First-principles data

According to r²SCAN, BaAl2GeO6 in C2/c has an occupation n_5p per Ba atom of 5.9, a Ba 5p-band center vs. VBM (occupied states) of -10.11 eV, an occupation n_3p per Al atom of 0.7, an Al 3p-band center vs. VBM (occupied states) of -2.95 eV, an occupation n_4s per Ge atom of 0.5 and a Ge 4s-band center vs. VBM (occupied states) of -6.98 eV.
At the r²SCAN+rVV10 level, In2ZrF6 in P-3m1 shows an occupation n_5s per In atom of 1.5, an In 5s-band center vs. VBM (occupied states) of -3.26 eV, an occupation n_5p per In atom of 0.8, an In 5p-band center vs. VBM (occupied states) of -4.15 eV, an occupation n_4d per Zr atom of 1.5 and a Zr 4d-band center vs. VBM (occupied states) of -7.10 eV.
According to r²SCAN, Ba3Pt7Sn2 in R-3m has an occupation n_5p per Ba atom of 6.0, a mean energy of the filled barium 5p states measured from the Fermi level of -13.58 eV, an occupation n_5d per Pt atom of 9.2, a mean energy of the filled platinum 5d states measured from the Fermi level of -3.14 eV, an occupation n_5s per Sn atom of 1.5 and a mean energy of the filled tin 5s states measured from the Fermi level of -8.20 eV.
At the r²SCAN+rVV10 level, La6Ge2SeS3 in C2/m shows an occupation n_5d per La atom of 2.0, an occupation n_4f per La atom of 0.2, a mean energy of the filled lanthanum 4f states measured from the Fermi level of -2.12 eV, an occupation n_4s per Ge atom of 1.3, a mean energy of the filled germanium 4s states measured from the Fermi level of -7.56 eV and an occupation n_4p per Ge atom of 3.0.